First-principles data

Sb2O3 [P21/c] / r²SCAN / n(Sb 5s) per atom summed over filled states: 1.5 / centroid of the occupied Sb 5s PDOS (E_VBM = 0): -6.29 eV / n(Sb 5p) per atom summed over filled states: 1.6 / centroid of the occupied Sb 5p PDOS (E_VBM = 0): -3.67 eV / n(O 2p) per atom summed over filled states: 5.0 / centroid of the occupied O 2p PDOS (E_VBM = 0): -3.34 eV
monoclinic BiCrS2 [P2/c] / r²SCAN / n(Bi 6s) per atom summed over filled states: 1.9 / EF-referenced center of mass of the occupied Bi 6s partial DOS: -11.00 eV / n(Bi 6p) per atom summed over filled states: 2.7 / EF-referenced center of mass of the occupied Bi 6p partial DOS: -3.17 eV / n(Cr 3d) per atom summed over filled states: 4.7 / EF-referenced center of mass of the occupied Cr 3d partial DOS: -2.81 eV
Ti2NbRh3 [P4/mmm] / r²SCAN / n(Ti 3d) per atom summed over filled states: 2.8 / EF-referenced center of mass of the occupied Ti 3d partial DOS: -2.93 eV / n(Nb 4d) per atom summed over filled states: 4.1 / EF-referenced center of mass of the occupied Nb 4d partial DOS: -2.41 eV / n(Rh 4d) per atom summed over filled states: 8.3 / EF-referenced center of mass of the occupied Rh 4d partial DOS: -3.53 eV
HfNiGa2 [Cmcm] / r²SCAN / n(Hf 5d) per atom summed over filled states: 3.1 / EF-referenced center of mass of the occupied Hf 5d partial DOS: -2.95 eV / n(Ni 3d) per atom summed over filled states: 8.8 / EF-referenced center of mass of the occupied Ni 3d partial DOS: -2.63 eV / n(Ga 4s) per atom summed over filled states: 1.0 / EF-referenced center of mass of the occupied Ga 4s partial DOS: -7.69 eV
orthorhombic Tm2ReC2 [Pnma] / r²SCAN / n(Tm 5d) per atom summed over filled states: 2.0 / n(Re 5d) per atom summed over filled states: 5.6 / EF-referenced center of mass of the occupied Re 5d partial DOS: -3.31 eV / n(C 2p) per atom summed over filled states: 3.3 / EF-referenced center of mass of the occupied C 2p partial DOS: -3.51 eV
rhombohedral Hf2AsTe2 [R-3m] / r2SCAN+rVV10 / n(Hf 5d) per atom summed over filled states: 3.0 / n(As 4s) per atom summed over filled states: 1.5 / EF-referenced center of mass of the occupied As 4s partial DOS: -12.24 eV / n(As 4p) per atom summed over filled states: 3.8 / EF-referenced center of mass of the occupied As 4p partial DOS: -4.35 eV / n(Te 5s) per atom summed over filled states: 1.8
tetragonal Sc5Ga2Sb [I4/mcm] / r²SCAN / n(Sc 3d) per atom summed over filled states: 1.8 / EF-referenced center of mass of the occupied Sc 3d partial DOS: -1.46 eV / n(Ga 4s) per atom summed over filled states: 1.2 / EF-referenced center of mass of the occupied Ga 4s partial DOS: -6.50 eV / n(Ga 4p) per atom summed over filled states: 2.8 / EF-referenced center of mass of the occupied Ga 4p partial DOS: -1.99 eV
triclinic SrTa4S8 [P-1] / r2SCAN+rVV10 / n(Ta 5d) per atom summed over filled states: 3.9 / n(S 3p) per atom summed over filled states: 4.5 / EF-referenced center of mass of the occupied S 3p partial DOS: -3.84 eV
triclinic NaLuP2S6 [P-1] / r²SCAN / n(Lu 5d) per atom summed over filled states: 1.8 / n(Lu 4f) per atom summed over filled states: 14 / centroid of the occupied Lu 4f PDOS (E_VBM = 0): -4.19 eV / n(P 3p) per atom summed over filled states: 2.9 / n(S 3p) per atom summed over filled states: 4.6 / centroid of the occupied S 3p PDOS (E_VBM = 0): -2.27 eV
FrYTe4 [P4/nbm] / r2SCAN+rVV10 / n(Y 4d) per atom summed over filled states: 1.9 / n(Te 5s) per atom summed over filled states: 1.8 / centroid of the occupied Te 5s PDOS (E_VBM = 0): -11.50 eV / n(Te 5p) per atom summed over filled states: 4.4 / centroid of the occupied Te 5p PDOS (E_VBM = 0): -3.00 eV
hexagonal Sc2ZrGa6 [P6/mmm] / r²SCAN / n(Sc 3d) per atom summed over filled states: 2.0 / EF-referenced center of mass of the occupied Sc 3d partial DOS: -2.03 eV / n(Zr 4d) per atom summed over filled states: 3.2 / EF-referenced center of mass of the occupied Zr 4d partial DOS: -2.37 eV / n(Ga 4s) per atom summed over filled states: 1.0 / EF-referenced center of mass of the occupied Ga 4s partial DOS: -7.79 eV
monoclinic CsScBr4 [C2/c] / r2SCAN+rVV10 / n(Cs 5p) per atom summed over filled states: 6.0 / centroid of the occupied Cs 5p PDOS (E_VBM = 0): -6.90 eV / n(Sc 3d) per atom summed over filled states: 1.5 / n(Br 4p) per atom summed over filled states: 5.5 / centroid of the occupied Br 4p PDOS (E_VBM = 0): -1.50 eV
Nb2Fe3Ga [P63/mmc] / r²SCAN / n(Ga 4p) per atom summed over filled states: 2.7 / EF-referenced center of mass of the occupied Ga 4p partial DOS: -3.39 eV
tetragonal LaGa2Al2 [P4/nmm] / r²SCAN / n(Ga 4p) per atom summed over filled states: 2.2 / EF-referenced center of mass of the occupied Ga 4p partial DOS: -3.51 eV / n(Al 3p) per atom summed over filled states: 2.0 / EF-referenced center of mass of the occupied Al 3p partial DOS: -4.03 eV
SrAu9In2 [R-3m] / r²SCAN / n(Au 5d) per atom summed over filled states: 9.7 / EF-referenced center of mass of the occupied Au 5d partial DOS: -4.59 eV / n(In 5s) per atom summed over filled states: 1.5 / EF-referenced center of mass of the occupied In 5s partial DOS: -4.76 eV / n(In 5p) per atom summed over filled states: 2.1 / EF-referenced center of mass of the occupied In 5p partial DOS: -3.59 eV
monoclinic Y4PI5 [C2/m] / r2SCAN+rVV10 / n(Y 4d) per atom summed over filled states: 2.2 / n(P 3p) per atom summed over filled states: 3.8 / EF-referenced center of mass of the occupied P 3p partial DOS: -3.76 eV / n(I 5p) per atom summed over filled states: 5.3 / EF-referenced center of mass of the occupied I 5p partial DOS: -4.97 eV
SrIn6Sn [Cmmm] / r²SCAN / n(In 5s) per atom summed over filled states: 1.4 / EF-referenced center of mass of the occupied In 5s partial DOS: -4.72 eV / n(In 5p) per atom summed over filled states: 1.8 / EF-referenced center of mass of the occupied In 5p partial DOS: -3.03 eV / n(Sn 5s) per atom summed over filled states: 1.5 / EF-referenced center of mass of the occupied Sn 5s partial DOS: -6.90 eV
rhombohedral Ti3Rh4Au [R-3m] / r²SCAN / n(Ti 3d) per atom summed over filled states: 2.7 / EF-referenced center of mass of the occupied Ti 3d partial DOS: -2.94 eV / n(Rh 4d) per atom summed over filled states: 8.3 / EF-referenced center of mass of the occupied Rh 4d partial DOS: -3.31 eV / n(Au 5d) per atom summed over filled states: 9.6 / EF-referenced center of mass of the occupied Au 5d partial DOS: -5.20 eV
rhombohedral CaAg4In2Ga [R-3m] / r²SCAN / n(Ag 4d) per atom summed over filled states: 9.8 / EF-referenced center of mass of the occupied Ag 4d partial DOS: -5.28 eV / n(In 5s) per atom summed over filled states: 1.5 / EF-referenced center of mass of the occupied In 5s partial DOS: -5.59 eV / n(In 5p) per atom summed over filled states: 2.6 / EF-referenced center of mass of the occupied In 5p partial DOS: -2.71 eV
Na4Ga3Ge3O12Cl sodalite / r²SCAN / n(Ge 4p) per atom summed over filled states: 1.0 / centroid of the occupied Ge 4p PDOS (E_VBM = 0): -3.21 eV / n(O 2p) per atom summed over filled states: 5.1 / centroid of the occupied O 2p PDOS (E_VBM = 0): -1.52 eV / n(Cl 3p) per atom summed over filled states: 5.8 / centroid of the occupied Cl 3p PDOS (E_VBM = 0): -0.36 eV
RbPbBi [Imm2] / r2SCAN+rVV10 / n(Bi 6s) per atom summed over filled states: 1.8 / EF-referenced center of mass of the occupied Bi 6s partial DOS: -10.53 eV / n(Bi 6p) per atom summed over filled states: 3.5 / EF-referenced center of mass of the occupied Bi 6p partial DOS: -2.04 eV
tetragonal Sr2CrPt3As4 [P-4m2] / r²SCAN / n(Cr 3d) per atom summed over filled states: 5.0 / EF-referenced center of mass of the occupied Cr 3d partial DOS: -1.88 eV / n(Pt 5d) per atom summed over filled states: 9.0 / EF-referenced center of mass of the occupied Pt 5d partial DOS: -3.73 eV / n(As 4s) per atom summed over filled states: 1.7 / EF-referenced center of mass of the occupied As 4s partial DOS: -11.53 eV
C8H10N4O4 [P-1] / r2SCAN+rVV10 / n(C 2p) per atom summed over filled states: 2.5 / centroid of the occupied C 2p PDOS (E_VBM = 0): -5.14 eV / n(H 1s) per atom summed over filled states: 0.6 / centroid of the occupied H 1s PDOS (E_VBM = 0): -5.80 eV / n(O 2p) per atom summed over filled states: 4.7 / centroid of the occupied O 2p PDOS (E_VBM = 0): -3.32 eV
Ba2CeNbO6 [I4/m] / r2SCAN+U / n(Ba 5p) per atom summed over filled states: 5.9 / centroid of the occupied Ba 5p PDOS (E_VBM = 0): -13.81 eV / n(Ce 5d) per atom summed over filled states: 1.2 / centroid of the occupied Ce 5d PDOS (E_VBM = 0): -5.15 eV / n(Ce 4f) per atom summed over filled states: 1.3 / centroid of the occupied Ce 4f PDOS (E_VBM = 0): -0.48 eV